compound; symmetry; system; method; remark; hole effective mass m_h* harmonically averaged over directions [mₑ]
monoclinic GeSiO₄; Cc; +2% biaxial strain in the (100) plane, other dimensions held; PBEsol; doubtful; 8.168